First-principles data

β-Si₃N₄(0001) with an OH coverage of 6.0 nm⁻² and a NH coverage of 6.0 nm⁻², etch step (*N)2(*NH)SiF + HF(g) + NH3(g) → (*N)2SiF2···*NH2 + NH3(g) (HF adding across the Si-N back bond (to *NH), with NH3 as the proton's relay), 1.50 nm² cell
functional: r²SCAN+rVV10
remark: the surface is metastable, as it has a lower form
Si-F separation at the saddle point (bond formed in the reaction): 1.74 Å
N-H distance at the transition state (a bond that the reaction forms, shorter of two): 1.01 Å
N-H distance at the transition state (a bond that the reaction forms, longer of two): 1.30 Å
F-H separation at the saddle point (bond broken in the reaction): 2.78 Å
N-H separation at the saddle point (bond broken in the reaction): 1.31 Å
ν_imag of the transition state (lower bound): 869 cm-1

Si(111), with one H on each top Si atom, etch step (*Si)SiF3 + HF(g) → *SiH + SiF4(g) (HF breaking the last Si-Si back bond), 1.15 nm² cell
functional: r²SCAN+rVV10
Si-F separation at the saddle point (bond formed in the reaction): 1.86 Å
Si-H separation at the saddle point (bond formed in the reaction): 1.80 Å
F-H separation at the saddle point (bond broken in the reaction): 1.20 Å
Si-Si interatomic distance at the saddle point, a bond the reaction breaks: 2.58 Å
ν_imag of the transition state (lower bound): 967 cm-1

amorphous SiO₂ surface with an OH density of 4.1 nm⁻², etch step (*O)3Si(OH) + HF(g) → (*O)2SiF(OH) + *OH (HF breaking the Si-O back bond, with a neighbouring group of the surface as the proton's relay), at a site where one Si atom starts bonded to O at 1.59, O at 1.61, O at 1.64, O at 1.65 Å, 1.45 nm² cell
functional: r²SCAN+rVV10
remark: one patch of a glass that a learned potential made; one site of one small amorphous model; the surface is metastable, as it has a lower form
Si-F separation at the saddle point (bond formed in the reaction): 1.73 Å
O-H distance at the transition state (a bond that the reaction forms, shorter of two): 0.99 Å
O-H distance at the transition state (a bond that the reaction forms, longer of two): 1.55 Å
F-H separation at the saddle point (bond broken in the reaction): 1.76 Å
O-H separation at the saddle point (bond broken in the reaction): 1.05 Å
Si-O separation at the saddle point (bond broken in the reaction): 1.79 Å